According to r2SCAN molecular dynamics, the recoil ejection of SiH2F from the surface of Si(111):H (1 H per top Si) + 3.5 HF/nm² (kick along the outward normal to the group SiH2F as a whole, which has 1 Si-Si bond to the surface and whose Si lies 0.64 Å below the highest atom, 1.15 nm² cell at 0 K) (remark: this method missed its lab check on differences between elements' cohesive energies; the threshold for a recoil of one of its atoms alone could be quite different) has a threshold recoil energy Eth of 4.61 eV and a threshold recoil energy normalized to the frozen-atom removal energy of 1.54. At the r2SCAN molecular dynamics level, the recoil ejection of F from the surface of fluorine-modified germanium (100) (starting surface: clean, p(2×2) asymmetric dimers, amount added: 15.6 atoms/nm²) (kick along the outward normal to the F atom, which has 1 F-Ge bond to the surface and is outermost, 1.28 nm² cell at 0 K) (remark: this method missed its lab check on differences between elements' cohesive energies) shows a threshold recoil energy Eth of 6.41 eV and a threshold recoil energy normalized to the frozen-atom removal energy of 1.27.